First-principles data

Compound; System; Functional; Remark; Result
Ir self-diffusion in bulk Ir; -; RPBE+D4; the same calculation in r2SCAN missed its lab check; "energy required to form an Ir vacancy 2.53 eV; self-interstitial formation energy E_f^SIA of Ir 10.36 eV"
gaseous Ti(NEtMe)2; name: bis(ethylmethylamido)titanium; ωB97X-D3(BJ); -; "central atom–ligand distance d(Ti–N) 1.910 Å; nitrogen–titanium–nitrogen angle 132 deg"